Calculated properties

We ran DFT (PBE) on L10 NiPd and found that its electronic DOS in a window of about ±0.2 eV centered on the Fermi energy is 1.671 states/eV per atom, its average Fermi velocity is 2.715 10⁵ m/s, its spin polarization P close to the Fermi level is -76.99 % and its highest spin magnetic moment among all atomic sites is 0.774 Bohr magnetons.